First-principles data

| crystal | system | method | intrinsic atomic orbital charge on Ba [e] | intrinsic atomic orbital charge on the citrate ligand [e] | mean intrinsic atomic orbital charge per water ligand [e] | intrinsic atomic orbital charge on the hydroxide ligand [e] | intrinsic atomic orbital charge on the most positive H [e] |
|---|---|---|---|---|---|---|---|
| aqueous [Ba(C₆H₅O₇)(OH)(H₂O)₆]²⁻ ion | distorted bicapped square antiprismatic, singlet, ligand bound by 1 alcohol OH and 2 carboxyl O, protonated at coordinated alcohol O; ligand, in any protonation state: citrate | ωB97M-V/SMD//B3LYP-D4 with no outer waters | 1.81 | -2.77 | -0.08 | -0.59 | 0.412 |